{"formula": "a C dangling bond (backed by three Si) with added F near the interface of SiO2 on the polar faces of 4H-SiC (model 3)", "case": "0.9 Å into the 4H-SiC from interface 2, the C face, (000-1), of 4H-SiC against SiO2", "xc": "HSE06", "remark": "one site in one model; one charge is only metastable; a lower structure may be missing; a nearby site is lower; a lower state of another sort isn't counted; this method missed its lab check", "thermodynamic charge-state transition energy (0/-1) measured from the valence band top of 4H-SiC [eV]": 3.47}